Simulation summary

## Ta3PuTl2O12 (R-3m, rhombohedral)
r2SCAN meta-GGA results
effective mass of conduction electrons within the a–b plane: 2.4 m_0
electron effective mass along the c axis: 1.2 m_0

## SrPb2I6 (C2/m)
r2SCAN+rVV10 shifted to the HSE06 gap results
n at 589 nm along the indicatrix axis 37° from the crystallographic c axis: 2.36
refractive index for 589 nm light polarised at an angle of 46° to the a-axis: 2.40
index of refraction for b-polarized light (589 nm): 2.42

## PbAu2Cl8 (I422)
r2SCAN+rVV10 shifted to the HSE06 gap results
long-wavelength index of refraction: 2.18
electronic dielectric constant: 4.76
n(589 nm): 2.36
static electronic birefringence: 0.188
birefringence at 589 nm: 0.237
direct absorption edge (α = 1 μm⁻¹): 2.58 eV

## Mg3Li2GeSi (R3m, rhombohedral)
r2SCAN shifted to the HSE06 gap results
long-wavelength index of refraction: 3.77
electronic dielectric constant: 14.2
n(589 nm): 4.76
static electronic birefringence: 0.067
birefringence at 589 nm: 0.184
direct absorption edge (α = 1 μm⁻¹): 1.29 eV

## Al5Au3Ba2 (Ibam, orthorhombic)
r2SCAN meta-GGA results
mean Bader charge on barium atoms: 1.24 e
mean Bader charge on gold atoms: -2.24 e
mean Bader charge on aluminum atoms: 0.85 e

## InBi2SrO6 (R3, rhombohedral)
r2SCAN meta-GGA results
magnetization M: 0.09 Bohr magnetons per atom

## AlH5C6OCl2 (P-1, triclinic)
r2SCAN+rVV10 results
aluminum 3p occupation number per atom: 0.8
occupied Al 3p band center relative to the valence band maximum: -4.50 eV
hydrogen 1s occupation number per atom: 0.7
occupied H 1s band center relative to the valence band maximum: -5.62 eV
carbon 2p occupation number per atom: 2.8
occupied C 2p band center relative to the valence band maximum: -4.49 eV

## Au2Ca (Imma, orthorhombic)
r2SCAN meta-GGA results
C_abs/V of a small sphere in water (400–700 nm): 25 μm²/μm³
C_abs/V of a small sphere in water (700–1350 nm): 11 μm²/μm³